The vacancy-vacancy pair (V(Zr)–V(O)) in monoclinic zirconium dioxide (charge -1, spin 1/2, on the O site with 3 Zr at a mean 2.09 Å, about C1 symmetry, nucleus: Zr with 7 O at 2.04 to 2.28 Å, 4.55 Å from the atom with the most spin) was studied in HSE06 (remark: this charge is never the stable one; the isotropic part is numerically unsure by about 3 MHz; the isotropic part lacks core polarization), where its ⁹¹Zr isotropic hyperfine coupling constant equals -1.30 MHz.